DFT results

With PBEsol ΔSCF on r²SCAN+rVV10 geometries, we obtain for a surface O atom (bonded to Hf, and to V of the adsorbate; accepting an H bond from O; level with the adsorbate-free surface's top heavy atom) beside the adsorbed product of the step O-H* + VO(OiPr)3 → O-VO(OiPr)2* + iPrOH on hydroxylated m-HfO₂(1̄11) with terminal and bridging OH coverages of 2.3 and 2.3 nm⁻² (coverage 0.76 per nm²) (remark: its lab check passed, but had no case like this; the product may have lower forms) an O 1s binding energy (referenced to the vacuum level of the adsorbate-free surface, calibrated to one measured line) of 535.51 eV and an EB(O 1s) − EB(substrate O 1s) of 0.17 eV.
Calculations on a surface O atom (bonded to Si, and to B of the adsorbate; 0.3 Å below the adsorbate-free surface's top heavy atom) beside the adsorbed product of the step O-H* + B(OEt)3 → O-B(OEt)2* + EtOH on α-cristobalite SiO₂(101) surface with 4.9 single silanol groups per nm² (coverage 0.61 per nm²) with HSE06 ΔSCF on r²SCAN+rVV10 geometries (remark: its lab check passed, but had no case like this; the product may have lower forms) yield an O 1s binding energy (referenced to the vacuum level of the adsorbate-free surface, calibrated to one measured line) of 538.01 eV and an EB(O 1s) − EB(substrate O 1s) of 0.06 eV.